First-principles data

W8AlY7O32 (Fmm2)
functional: r2SCAN+U
mean atomic volume: 12 Å^3/atom

chalcopyrite GaInAs2
functional: DD-r2SCANH with spin-orbit coupling
computed VBM–CBM gap: 0.7 eV
experiment: Ga0.5In0.5As (alloy, F-43m): band gap 0.72 eV (polycrystal, 300 K, direct, n = 5e16 to 2.5e18 cm-3, photoconductivity)

AlLiAs4 (F222)
functional: a learned potential, on slabs that it relaxed and DFT didn't
area-weighted surface energy of the Wulff shape (MLIP-relaxed slabs, no DFT relaxation): 0.70 J/m²
relative area of the predominant {hkl} family on the equilibrium crystal shape (ECS), from MLIP-optimized slabs without DFT reoptimization: 31 %
Wulff shape flatness (MLIP-relaxed slabs, no DFT relaxation): 1.67
equilibrium morphology elongation (slabs optimised with an ML potential, not with DFT): 1.14
Wulff shape sphericity (MLIP-relaxed slabs, no DFT relaxation): 0.90

AuCs3I2 (P-3m1), (10-12)-oriented surface, against: Si
functional: r2SCAN+rVV10
semilocal ionisation potential IP = E_vac − EV: 4.90 eV
electron affinity (semilocal DFT): 1.32 eV

WTeO6 (R-3)
functional: DFT-HSE06
computed minimum direct band gap: 3.89 eV

Nb2TiS6 (P63/mcm)
functional: vdW-DF3-opt2
formation energy per atom: -1.2 eV/atom

Ir4Sr5NaO18 (P1)
functional: DFT-r2SCAN
ρ: 6.23 g/cm3
atomization energy per atom: 4.93 eV/atom

Pt3Si (C2/m), (2 0 -1)-oriented surface
functional: DFT-r2SCAN
surface energy γ: 1.6 J/m²

MnGa15As15Se (Cm)
functional: DFT-r2SCAN
mean atomic volume: 23 Å^3/atom

Sc4Pt3Sn (P4/mmm)
functional: DFT-r2SCAN
shear modulus of elasticity: 38 GPa
tensile modulus: 103 GPa

CuPdNi8 (P4/m)
functional: r2SCAN+rVV10
ρ: 9.69 g/cm3
E_compound − E_competing phases: 65 meV per atom
atomization energy per atom: 4.73 eV/atom
D(EF): 1.00 per eV per atom

Pd2Y3 (P4/mbm), (1 0 0)-oriented surface
functional: DFT-r2SCAN
surface energy γ: 1.1 J/m²